DFT results

According to r2SCAN, Te2O3Se3 (Cmm2) (at 4 GPa) has a density of 5.301 g/cm³, a mean distance to the nearest neighbour of 2.064 Å and a mean distance from the Te site to its first shell of neighbours of 1.953 Å.